Computed values

DFT (PBEsol) gives the (001) surface of HfVO4 (P21/c) (14.6 Å film) a surface energy σ of 0.87 J/m^2.
HSE12s predicts that the (10-11) CuRh4 surface (R-3m, no. 166) (9.2 Å thick) (remark: doubtful: it includes the strain energy of another functional's geometry) has a surface energy σ of 2.40 J/m^2.